In2Al3PSb4 (Imm2), neutral P-on-Sb antisite (site 1 of 4), 50-atom cell, from the pure elements | r2SCAN meta-GGA | formation energy E_f: -0.33 eV
CaBi (#123), (110) surface, 5.2 Å thick film | HSE06 hybrid DFT | computed band gap: 0.00 eV
RhPt (#166), (10-11) surface, 9.4 Å thick film | WC (remark: doubtful: it includes the strain energy of another functional's geometry) | surface energy: 2.51 J/m2
In2GaTe3 (#164), neutral vacancy on the In sublattice (VIn), calculated in a cell of 24 atoms | r2SCAN meta-GGA | average displacement of first-nearest-neighbor atoms away from the defect site: 0.064 Å | largest host-atom relaxation distance: 0.166 Å